Calculated properties

high-pressure orthorhombic iron tetraphosphide; r²SCAN; lattice thermal conductivity κa at 300 K from r2SCAN BTE calculations 40.28 W/m-K; b-axis κl at T = 300 K obtained by solving the BTE with the r²SCAN functional 34.89 W/m-K; κL,c(300 K) from DFT (r2SCAN) + phonon BTE 31.31 W/m-K; phonon mean free path at 50% cumulative lattice thermal conductivity at 300 K (BTE, r2SCAN) 67.0 nm; isotropic average of the lattice thermal conductivity tensor at 300 K without isotopic disorder (phonon Boltzmann equation, r2SCAN meta-GGA) 35.77 W/m-K; four-phonon scattering fraction for heat-carrying modes at 300 K from the Boltzmann transport equation with r2SCAN 3.7 %